Computed values

Formula & Space group & System & Method & Remark & Energy of substitution [eV] \\
\hline
NbWS$_{4}$ (niobium tungsten sulfide) & P$\bar{6}$m2 & iron-for-niobium substitution, 1 in every 4 substituted & MACE-MPA-0 (machine-learned potential) & doubtful: it includes the strain energy of another functional's geometry & 2.31 \\